Within r2SCAN molecular dynamics, the recoil ejection of H from the surface of H/Si(110) at 1 ML on top Si sites, with an excess of 9.6 H per nm² (kick along the outward normal to the H atom, which has 1 H-Si bond to the surface and is outermost, 1.25 nm² cell at 0 K, one trajectory after a recoil of 3.933 eV) is found to have a greatest force pulling the H back of 3.07 eV/Å, a rise of the H at the greatest force of 0.53 Å, an angle of its flight from the normal (as the H comes clear) of 25 degrees, a kinetic energy of its lateral motion (as the H comes clear) of 0.04 eV, a kinetic energy of the slab (as the H comes clear) of 0.09 eV and a largest displacement in the slab (as the H comes clear) of 0.39 Å.
Within B3LYP-D4/C-PCM, the aqueous cleavage of the Si-B bond of SiH2(OH)-BH3⁻ (a cluster model of boron-doped silicon) by HF2⁻ with NH4⁺ (3 further explicit waters, etchant at 1 mol/L, its parts already together, direct path with no adduct) (remark: this method missed its lab check) is found to have a Gibbs energy rise at 25 °C (between the two points that set ωB97M-V's barrier) of 77.9 kJ/mol.
Within rev-vdW-DF2, the I-transfer step from adsorbed CH3CH2I to the Cu(111) surface, CH3CH2I* → C2H5* + I* (remark: not checked against measurements) is found to have a reaction energy (each species adsorbed separately) of -0.65 eV.
the reaction Ni(CO)4* → Ni(CO)3* + CO* on Ni-terminated δ-Ni2Si(100) (axes b < a < c) precovered with 4.8 I per nm² (1.05 nm² cell) was studied in rev-vdW-DF2 (remark: this method missed its lab check on clean surfaces' barriers; the saddle has no imaginary mode on a rigid slab; the layer rearranges into a higher form than its reference, and a lower one may exist), where its energy of the transition state relative to the gas-phase reactant equals -1.95 eV.
C on La's site in hexagonal La2O3 (P-3m1) (net spin 1 μB at charge -2 and 2 μB at charge -3, in a metastable form at charge -3) was studied in r2SCAN + one-dimensional multiphonon theory with HSE06 coupling (remark: it has rearranged away from the named sites; one charge is never the lowest (negative U); the same atoms are lower as another defect; from an extrapolated curve; such values missed their lab check badly, and real capture can be far faster), where its direct multiphonon capture cross-section at 300 K (electron capture at charge -2) equals 1.5e-19 cm².
CH2CH(ads) → C2H2(ads) + H(ads) on Al/Cu-terminated η2-CuAl(001) in the b < c < a axis setting was studied in optB88-vdW//rev-vdW-DF2 (remark: not checked against measurements), where its reaction energy (each species adsorbed separately) equals 0.16 eV.
Within RPBE//rev-vdW-DF2, the reaction AlH(CH3)2* → Al(CH3)2* + H* on Al/Ni-terminated NiAl(110) precovered with 1.2 iPr-dad per nm² (1.64 nm² cell, iPr-dad: 1,4-diisopropyl-1,4-diazabutadiene) (remark: this method puts whole depositions too far uphill) is found to have a reaction energy (each species adsorbed separately) of -0.06 eV.
The Fe–Zn complex (Fe(Ga)–Zn(Ga)) in wurtzite gallium nitride (P6_3mc) (charge -1, spin 5/2, about Cs symmetry, nucleus: Fe with 4 N at 1.92 to 1.98 Å, part of the defect and with the most spin) was studied in r2SCAN on HSE06 geometries, where its net spin on the atom (in its Voronoi cell) equals 3.979 electrons.
Si on Hf's site near the interface of monoclinic HfO2(001) on amorphous SiO2 (5.8 Å into the monoclinic HfO2 from interface 1, at a site bonded to 7 O) was studied in HSE06 (remark: one site in one model; this method missed its lab check), where its effective correlation energy U (charge -1) equals 0.02 eV.
Within r2SCAN molecular dynamics, the recoil ejection of Ru from the surface of Ru(0001), with a full layer of H in fcc hollows (kick along the outward normal to the Ru atom, which has 9 Ru-Ru and 3 Ru-H bonds to the surface and lies 1.04 Å below the highest atom, 1.01 nm² cell at 0 K, one trajectory after a recoil of 8.639 eV) is found to have a force pulling the Ru back (at 13.99 fs) of 2.92 eV/Å, a force pulling the Ru back (at 27.19 fs) of 2.35 eV/Å, a force pulling the Ru back (at 42.59 fs) of 2.40 eV/Å, a force pulling the Ru back (at 57.99 fs) of 2.54 eV/Å, a force pulling the Ru back (at 77.79 fs) of 2.78 eV/Å and a force pulling the Ru back (at 104.19 fs) of 1.88 eV/Å.
Within transition-state theory on PBEsol, Mn/V(110), single adatom at a close-packed step (remark: the same calculation in r2SCAN+rVV10 missed its lab check on barriers; functionals disagree on its spin) is found to have a rate per path of hopping along the step's foot (25 °C) of 1.9e+08 s⁻¹, a rate per path of hopping along the step's foot (100 °C) of 1.5e+09 s⁻¹, a rate per path of hopping along the step's foot (250 °C) of 1.5e+10 s⁻¹ and a rate per path of hopping along the step's foot (400 °C) of 5.2e+10 s⁻¹.
Within ωB97M-V/SMD//B3LYP-D4, the aqueous cleavage of the Zn-O bond of Zn(OH)(H2O)2-OGa(OH)2(H2O) (a cluster model of an oxide of In, Ga, Zn or Sn, such as IGZO or ITO) by H2O2 (keeping its O-O bond) (3 further explicit waters, etchant at 1 mol/L, a path on which the metal first binds the new group) (remark: this method missed its lab check; the metal has fewer neighbors than in many solids, so may react far more easily than its film; the metal may hold too few waters; ωB97M-V's barriers on metals are below measured ones; forms with a further bridge, which can be much lower, were left out) is found to have a gas-phase electronic part of the Gibbs energy barrier at 25 °C of 36.1 kJ/mol, a continuum solvation part of the Gibbs energy barrier at 25 °C of 1.9 kJ/mol, a zero-point part of the Gibbs energy barrier at 25 °C of -14.9 kJ/mol, a thermal enthalpy part of the Gibbs energy barrier at 25 °C of -3.7 kJ/mol and an entropic (-TΔS) part of the Gibbs energy barrier at 25 °C of 7.0 kJ/mol.
Within PBEsol ΔSCF on r2SCAN+rVV10 geometries, a surface Si atom (bonded to 3 Co and Si, and to N of the adsorbate; 0.1 Å above the adsorbate-free surface's top heavy atom) beside intact adsorbed Al(NMe2)3 on bare CoSi2(111), ending in a Si-Co-Si trilayer (coverage 0.91 per nm²) (remark: its lab check passed, but had no case like this) is found to have a core-level Si 2p3/2 binding energy (from the Fermi level, calibrated to one measured line) of 99.64 eV and a core-level Si 2p3/2 binding-energy shift (relative to the substrate's own line) of 0.06 eV.
Within RPBE//rev-vdW-DF2, the reaction H2* → 2 H* on Al-terminated RuAl(100) precovered with 20.5 H per nm² (1.07 nm² cell) is found to have an activation barrier from the adsorbed reactant of 1.31 eV, a reverse activation barrier from the separately adsorbed products of 1.09 eV, an energy of the transition state relative to the gas-phase reactant of 1.16 eV and an energy of the transition state less that on the clean surface, both relative to the gas of 0.18 eV.
Within ωB97M-V//r2SCAN+rVV10, the ligand transfer F* + CH3COCl → Cl* + CH3COF, which hands Cl to a top Zn atom (originally bonded to 4 F and 1 O) on fluorinated wurtzite ZnO (10-10) surface with an F coverage of 11.9 nm⁻² (1.34 nm² cell) (remark: not checked against measurements; the surface is metastable, as it has a lower form) is found to have an energy of the most strongly bound state found (relative to the separated reactants) of -1.50 eV and a reaction energy (from the most strongly bound state found to the separated products) of 0.74 eV.
The La–vacancy complex (La(Hf)–Vac(O)) in HfZrO4 (HZO) (Pc) (polar orthorhombic phase, Hf and Zr in alternate (001) planes, charge +2, spin 1/2, on the O site with 2 Hf and 1 Zr at a mean 2.11 Å, about C1 symmetry, nucleus: Zr with 7 O at 2.03 to 2.28 Å, 2.28 Å from the atom with the most spin) was studied in HSE06 (remark: the defect's images may have set the spin's place; the isotropic part is numerically unsure by about 3 MHz; the isotropic part lacks core polarization), where its principal ⁹¹Zr hyperfine value (smallest in size) equals 4.11 MHz, its principal ⁹¹Zr hyperfine value (middle in size) equals 5.43 MHz and its principal ⁹¹Zr hyperfine value (largest in size) equals 5.89 MHz.